Be substituting for Cr in AlB2-type CrB2 [P6/mmm] (1 in 8) was studied in r²SCAN+rVV10, where its mean density of states in a window of roughly ±0.4 eV centred on E_F equals 0.348 states/eV per atom, its spin polarization P close to the Fermi level equals 45.80 %, its total spin moment per cell equals 12.29 Bohr magnetons and its largest single-site spin moment (m_max) equals 1.959 Bohr magnetons.
Within PBEsol, a Se_S center in Ag3SF2 [C2/m, #12] (1 in every 5 substituted) is found to have a mean density of states in a window of roughly ±0.4 eV centred on E_F of 0.253 states/eV per atom.
Within LDA, an Y_Hf center (site 2 of 3) in Hf3TaAl2C2 [P3m1, #156] (1 in every 12 substituted) is found to have a mean density of states in a window of roughly ±0.4 eV centred on E_F of 0.381 states/eV per atom.
Within r²SCAN+rVV10, a Zn_In center (site 2 of 2) in Y12In3Al [P4/mmm, #123] (1 in every 6 substituted) is found to have a mean density of states in a window of roughly ±0.4 eV centred on E_F of 1.147 states/eV per atom.
Within PBEsol, a Cd_Zn center in TiZnGa [P63/mmc, #194] (with 25% cadmium) (remark: doubtful: the average over energy may be far from the value at the Fermi level itself, and can even change the other way) is found to have a mean density of states in a window of roughly ±0.4 eV centred on E_F of 0.519 states/eV per atom.
Fe3Al5 [P4/mmm, #123] was studied in HSE06, where its mean density of states in a window of roughly ±0.4 eV centred on E_F equals 0.215 states/eV per atom.
Within r2SCAN, Cr substituting for Fe (13-fold site) in Fe5Al8 [I-43m] (1 in 10) is found to have a mean density of states in a window of roughly ±0.4 eV centred on E_F of 0.400 states/eV per atom, a spin polarization P close to the Fermi level of -43.06 % and a largest single-site spin moment (m_max) of 2.409 Bohr magnetons.
Within r2SCAN, a V_Pd^0 center (next to 8 Pd and 4 Ta) in TaPd6Bi [P4/mmm, #123] (32-site supercell) is found to have a mean density of states in a window of roughly ±0.4 eV centred on E_F of 0.523 states/eV per atom.
A Pb_Al center in ZrNiCuAl [F-43m, #216] (1 in every 8 substituted) was studied in optB88-vdW, where its mean density of states in a window of roughly ±0.4 eV centred on E_F equals 0.423 states/eV per atom.
Within HSE06, a Ge_Ga center (site 2 of 3) in MgLa2Zn3Ga4 [C222, #21] (1 in every 12 substituted) is found to have a mean density of states in a window of roughly ±0.4 eV centred on E_F of 0.265 states/eV per atom.
VCo2Sn3 [Cmmm, #65] was studied in PBEsol, where its mean density of states in a window of roughly ±0.4 eV centred on E_F equals 0.963 states/eV per atom, its spin polarization P close to the Fermi level equals 24.54 % and its largest single-site spin moment (m_max) equals 1.205 Bohr magnetons.
Within AM05, Pd substituting for Ni (site 1 of 4) in IrPt4Ni7 [P-3m1] (14.3% Pd) is found to have a mean density of states in a window of roughly ±0.4 eV centred on E_F of 1.468 states/eV per atom, a spin polarization P close to the Fermi level of -39.30 %, a total spin moment per cell of 4.932 Bohr magnetons and a largest single-site spin moment (m_max) of 0.825 Bohr magnetons.